First-principles data

1. gaseous Sc(SiH3)Cp2: ωB97X-D3(BJ) dipole moment 4.23 D
2. gaseous RuHF2: PBE0-D3(BJ) dipole moment 0.56 D, E(HOMO) -8.23 eV, calculated H-L gap 4.41 eV, E_ZPE 26.6 kJ mol⁻¹, S⦵(298 K) 295 J/(mol K), strongest infrared absorption peak, harmonic wavenumber 701 1/cm
3. gaseous Ge(NCO)4, name: tetrakis(isocyanato)germane: ωB97M-V without VV10//ωB97X-D3(BJ) dipole moment 0.03 D
4. two-atom system of uncharged Cl and Re in free space, lowest electronic state found, positive when Re carries the partial positive charge: scalar-relativistic r²SCAN dipole moment μ at an interatomic distance of 0.7 Å -0.97 D, dipole moment μ at an interatomic distance of 0.8 Å 0.82 D, dipole moment μ at an interatomic distance of 0.9 Å 1.94 D, dipole moment μ at an interatomic distance of 1 Å -1.26 D, dipole moment μ at an interatomic distance of 1.1 Å -1.31 D, dipole moment μ at an interatomic distance of 1.2 Å -0.51 D
5. two-atom system of uncharged Ru and Pb in free space, lowest electronic state found, positive when Pb carries the partial positive charge: scalar-relativistic r²SCAN dipole moment μ at an interatomic distance of 1.5 Å 0.40 D, dipole moment μ at an interatomic distance of 1.6 Å 0.05 D, dipole moment μ at an interatomic distance of 1.8 Å -0.08 D, dipole moment μ at an interatomic distance of 2 Å -0.67 D, dipole moment μ at an interatomic distance of 2.2 Å -0.62 D, dipole moment μ at an interatomic distance of 2.4 Å -0.42 D
6. gaseous BiOCl, name: chlorooxobismuth: ωB97M-V without VV10//ωB97X-D3(BJ) dipole moment 4.85 D
7. an isolated pair of neutral Br and I atoms, lowest electronic state found, positive if the I end is positive: scalar-relativistic r²SCAN dipole moment μ at an interatomic distance of 1.3 Å -1.57 D, dipole moment μ at an interatomic distance of 1.4 Å -1.44 D, dipole moment μ at an interatomic distance of 1.5 Å -1.26 D, dipole moment μ at an interatomic distance of 1.6 Å -1.05 D, dipole moment μ at an interatomic distance of 1.8 Å -0.60 D, dipole moment μ at an interatomic distance of 2 Å -0.18 D
8. gaseous WOCl4, name: tetrachlorooxotungsten: ωB97M-V without VV10//ωB97X-D3(BJ) dipole moment 0.49 D